Calculated properties

wurtzite AlN, Y_Al–Be_Al, charge-state-specific ground-state geometry by HSE06 (remark: its two charges lie on unlike sites or axes; not checked against measurements) => (0/1-) thermodynamic transition level above the valence band edge 1.13 eV, pressure coefficient of the (0/-1) transition level relative to the valence band maximum 11 meV/GPa, pressure coefficient of the (0/-1) transition level relative to the conduction band, as depth below the CBM 33 meV/GPa
ceria (CeO₂) [Fm-3m, #225], substitutional Cu impurity at the Ce site by r2SCAN with HSE06 band edges (remark: less sure for a partly filled d or f shell; r2SCAN misplaces the host's 4f levels; the host's gap may be too narrow; this method missed its lab check) => (2+/1-) thermodynamic transition level above the valence band edge 1.33 eV, (2+/1-) thermodynamic transition level below the conduction band edge 2.29 eV
Cr interstitial in a-InGaZnO4, cell average, taking the minimum-energy configuration from each cell by r2SCAN+rVV10 on r2SCAN geometries (remark: not checked against measurements; a learned potential made the glass) => (4+/3+) thermodynamic transition level above the valence band edge 0.27 eV
zinc tin oxide Zn2SnO4 [P4122], point defect N_i by DD-RSH-CAM (remark: a lower state may be missing; the host's gap may be too wide; this method missed its lab check) => (3+/2+) thermodynamic transition level above the valence band edge 2.01 eV, (3+/2+) thermodynamic transition level below the conduction band edge 2.77 eV, (2+/1+) thermodynamic transition level above the valence band edge 2.70 eV, (2+/1+) thermodynamic transition level below the conduction band edge 2.08 eV, (1+/0) thermodynamic transition level above the valence band edge 3.41 eV, (1+/0) thermodynamic transition level below the conduction band edge 1.37 eV
GaSb-I, point defect Sb_Ga, charge-state-specific ground-state geometry by DD-r2SCAN (remark: not checked against measurements) => (1+/0) thermodynamic transition level above the valence band edge 0.58 eV, pressure coefficient of the (+1/0) transition level relative to the valence band maximum 17 meV/GPa, pressure coefficient of the (+1/0) transition level relative to the conduction band, as depth below the CBM 128 meV/GPa
cubic diamond (C), Mg_C–Al_C, charge-state-specific ground-state geometry by r2SCAN => (1+/0) thermodynamic transition level above the valence band edge 0.38 eV, pressure coefficient of the (+1/0) transition level relative to the valence band maximum -3 meV/GPa, pressure coefficient of the (+1/0) transition level relative to the conduction band, as depth below the CBM 8 meV/GPa
alpha-quartz SiO2 [P3221], Zr on Si's site next to Zr on Si's site, net spin 1 μB at charge +1 and 0 μB at charge 0 by DD-r2SCAN (remark: it has rearranged away from the named sites; the pair isn't bound at some charges) => (1+/0) thermodynamic transition level above the valence band edge 2.55 eV, (1+/0) thermodynamic transition level below the conduction band edge 8.03 eV
an extra Nb atom in hydrogenated amorphous silicon nitride (SiN:H) with 20% H, mean over cells' lowest sites by PBEsol on r2SCAN geometries (remark: not checked against measurements; the glass is a bond-switching model; the guest binds to a flaw of the glass in some cells; this method may prefer other sites) => (3+/2+) thermodynamic transition level above the valence band edge 0.37 eV
zinc-blende ZnSe, point defect Pt_Zn by HSE06 (remark: spin-orbit coupling matters here, and is left out; less sure for a partly filled d or f shell; the host's gap may be too narrow) => (1+/0) thermodynamic transition level above the valence band edge 0.53 eV, (1+/0) thermodynamic transition level below the conduction band edge 1.89 eV, (0/1-) thermodynamic transition level above the valence band edge 1.63 eV, (0/1-) thermodynamic transition level below the conduction band edge 0.80 eV
ordered Mg0.25Zn0.75Se [P-43m], point defect Ti_Zn, atomically ordered alloy by HSE06 (remark: less sure for a partly filled d or f shell; the host's gap may be too narrow; this method missed its lab check) => (2+/1+) thermodynamic transition level above the valence band edge 0.40 eV, (2+/1+) thermodynamic transition level below the conduction band edge 2.24 eV, (1+/0) thermodynamic transition level above the valence band edge 1.59 eV, (1+/0) thermodynamic transition level below the conduction band edge 1.05 eV
rhombohedral BaTiO3, point defect N_O by r2SCAN with HSE06 band edges (remark: an unsure finite-size correction; the host's gap is unsure; this method missed its lab check) => (5+/4+) thermodynamic transition level above the valence band edge 0.53 eV, (5+/4+) thermodynamic transition level below the conduction band edge 3.43 eV
wurtzite GaN [P63mc], vacancy of Ga next to interstitial F, net spin 1 μB at charge +1 and 2 μB at charge 0 by DD-r2SCAN (remark: the spin is unsure; may be a broken-symmetry spin state; the same atoms are lower as another defect) => (1+/0) thermodynamic transition level above the valence band edge 1.40 eV, (1+/0) thermodynamic transition level below the conduction band edge 2.29 eV
ordered Hf0.5Zr0.5O2 [Pc], Y_Hf–W_Hf, chemically ordered alloy, most stable configuration at every charge state by DD-r2SCAN (remark: its two charges lie on unlike sites or axes; not checked against measurements) => (0/1-) thermodynamic transition level above the valence band edge 3.95 eV, pressure coefficient of the (0/-1) transition level relative to the valence band maximum 15 meV/GPa, pressure coefficient of the (0/-1) transition level relative to the conduction band, as depth below the CBM -2 meV/GPa
ZnTe [F-43m], Sn on Zn's site, in its lowest form at each charge by r2SCAN (remark: not checked against measurements) => (2+/1+) thermodynamic transition level above the valence band edge 0.39 eV, pressure coefficient of the (+2/+1) transition level relative to the valence band maximum -1 meV/GPa, pressure coefficient of the (+2/+1) transition level relative to the conduction band, as depth below the CBM 102 meV/GPa
quartz-type GeO2, point defect Ag_Ge by HSE06 (remark: less sure for a partly filled d or f shell; the host's gap may be too narrow) => (1+/1-) thermodynamic transition level above the valence band edge 2.35 eV, (1+/1-) thermodynamic transition level below the conduction band edge 3.23 eV, (1-/2-) thermodynamic transition level above the valence band edge 4.25 eV, (1-/2-) thermodynamic transition level below the conduction band edge 1.34 eV, (2-/3-) thermodynamic transition level above the valence band edge 5.14 eV, (2-/3-) thermodynamic transition level below the conduction band edge 0.45 eV
alpha-Al2O3 [R-3c], F on O's site next to Zn on Al's site, in its lowest form at each charge by HSE06 (remark: not checked against measurements) => (1+/0) thermodynamic transition level above the valence band edge 0.56 eV, pressure coefficient of the (+1/0) transition level relative to the valence band maximum -7 meV/GPa, pressure coefficient of the (+1/0) transition level relative to the conduction band, as depth below the CBM 58 meV/GPa
ZrSiO4 [I41/amd], point defect Pb_Si by r2SCAN with HSE06 band edges (remark: spin-orbit coupling matters here, and is left out; a charge may not be stable; the host's gap may be too narrow) => (0/1-) thermodynamic transition level above the valence band edge 3.97 eV, (0/1-) thermodynamic transition level below the conduction band edge 2.48 eV, (1-/2-) thermodynamic transition level above the valence band edge 3.99 eV, (1-/2-) thermodynamic transition level below the conduction band edge 2.46 eV
B4 ZnO, V_Zn–S_O, charge-state-specific ground-state geometry by DD-r2SCAN (remark: not checked against measurements) => (0/2-) thermodynamic transition level above the valence band edge 2.06 eV, pressure coefficient of the (0/-2) transition level relative to the valence band maximum 11 meV/GPa, pressure coefficient of the (0/-2) transition level relative to the conduction band, as depth below the CBM 5 meV/GPa
bixbyite Sc2O3, point defect V_Sc, 6-coordinate Sc site, mean Sc–O bond length 2.12 Å, spin-only moments 1 μB (charge -2) and 0 μB (charge -3) by HISS (remark: one charge is never the lowest (negative U); this method missed its lab check) => (2-/3-) thermodynamic transition level above the valence band edge 2.11 eV, (2-/3-) thermodynamic transition level below the conduction band edge 4.54 eV
WO3 [P21/c], Ba on W's site by r2SCAN with HSE06 band edges (remark: the host's gap is unsure; the carriers probably lie mostly on the host's atoms) => (0/2-) thermodynamic transition level above the valence band edge 1.73 eV, (0/2-) thermodynamic transition level below the conduction band edge 1.37 eV, (2-/4-) thermodynamic transition level above the valence band edge 2.22 eV, (2-/4-) thermodynamic transition level below the conduction band edge 0.88 eV
diamond cubic Si [Fd-3m], Ge on Si's site next to In on Si's site, net spin 1 μB at charge 0 and 0 μB at charge -1 by DD-r2SCAN => (0/1-) thermodynamic transition level above the valence band edge 0.17 eV, (0/1-) thermodynamic transition level below the conduction band edge 0.98 eV
Al7BN8 [Cm], point defect Pt_Al, chemically ordered alloy, 4b site, 4 N neighbors, mean bond length 1.90 Å by r2SCAN with HSE06 band edges (remark: spin-orbit coupling matters here, and is left out; less sure for a partly filled d or f shell; the host's gap may be too narrow) => (2+/1+) thermodynamic transition level above the valence band edge 0.81 eV, (2+/1+) thermodynamic transition level below the conduction band edge 4.28 eV, (1+/0) thermodynamic transition level above the valence band edge 2.18 eV, (1+/0) thermodynamic transition level below the conduction band edge 2.91 eV, (0/1-) thermodynamic transition level above the valence band edge 2.79 eV, (0/1-) thermodynamic transition level below the conduction band edge 2.30 eV
rutile SnO2 [P42/mnm], Cd on Sn's site, net spin 1 μB at charge -1 and 0 μB at charge -2 by r2SCAN (remark: this method missed its lab check) => (1-/2-) thermodynamic transition level above the valence band edge 0.83 eV, (1-/2-) thermodynamic transition level below the conduction band edge 0.95 eV
ZB GaAs, point defect Ru_Ga, charge-state-specific ground-state geometry by HSE06 (remark: the spin is unsure) => (0/1-) thermodynamic transition level above the valence band edge 1.06 eV, pressure coefficient of the (0/-1) transition level relative to the valence band maximum 12 meV/GPa, pressure coefficient of the (0/-1) transition level relative to the conduction band, as depth below the CBM 105 meV/GPa
α-Si3N4 [P31c], Sn on Si's site, on the 6c site with 4 N neighbours at a mean 1.74 Å by DD-RSH-CAM (remark: the carriers may be the host's own; a charge may not be stable) => (2-/4-) thermodynamic transition level above the valence band edge 6.71 eV, (2-/4-) thermodynamic transition level below the conduction band edge 0.55 eV
zinc-blende GaP, point defect Ag_Ga by r2SCAN with HSE06 band edges + a polaron self-interaction correction (remark: less sure for a partly filled d or f shell; may be too deep) => (1-/2-) thermodynamic transition level above the valence band edge 1.14 eV, (1-/2-) thermodynamic transition level below the conduction band edge 1.12 eV
Bi3SbTe6 [R-3m], point defect Ta_i, atomically ordered alloy by DD-RSH-CAM (remark: a charge may not be stable; a lower state may be missing; spin-orbit coupling matters here, and is left out; less sure for a partly filled d or f shell; this method missed its lab check) => (3+/2+) thermodynamic transition level above the valence band edge 0.28 eV, (3+/2+) thermodynamic transition level below the conduction band edge 0.28 eV, (2+/1+) thermodynamic transition level above the valence band edge 0.28 eV, (2+/1+) thermodynamic transition level below the conduction band edge 0.28 eV
monoclinic Ga2O3, point defect Se_O, O site with Ga coordination number 4 and average bond distance 2.01 Å, supercell moment 0 μB for charge +4, 1 μB for charge +3, metastable atomic arrangement for charge +3 by HSE06 (remark: it has rearranged away from the named sites; one charge is never the lowest (negative U); an unsure charge correction) => (4+/3+) thermodynamic transition level above the valence band edge 2.29 eV, (4+/3+) thermodynamic transition level below the conduction band edge 1.91 eV
rutile TiO2 [P42/mnm], point defect Zn_Ti by r2SCAN with HSE06 band edges (remark: the host's gap is unsure; the carriers probably lie mostly on the host's atoms) => (1+/0) thermodynamic transition level above the valence band edge 0.34 eV, (1+/0) thermodynamic transition level below the conduction band edge 3.04 eV, (0/2-) thermodynamic transition level above the valence band edge 0.42 eV, (0/2-) thermodynamic transition level below the conduction band edge 2.96 eV
B-Ta2O5 [C2/c], point defect Pd_Ta by r2SCAN with HSE06 band edges (remark: less sure for a partly filled d or f shell; an unsure finite-size correction; the host's gap is unsure) => (3-/5-) thermodynamic transition level above the valence band edge 4.28 eV, (3-/5-) thermodynamic transition level below the conduction band edge 0.46 eV
rhombohedral Bi2Se3 [R-3m], point defect F_i by DD-RSH-CAM (remark: a lower state may be missing; spin-orbit coupling matters here, and is left out; this method missed its lab check) => (1+/1-) thermodynamic transition level above the valence band edge 0.28 eV, (1+/1-) thermodynamic transition level below the conduction band edge 0.47 eV
In3AlAs4 [P-43m], Bi on In's site, an ordered alloy by HSE06 (remark: spin-orbit coupling matters here, and is left out) => (1+/0) thermodynamic transition level above the valence band edge 0.73 eV, (1+/0) thermodynamic transition level below the conduction band edge 0.31 eV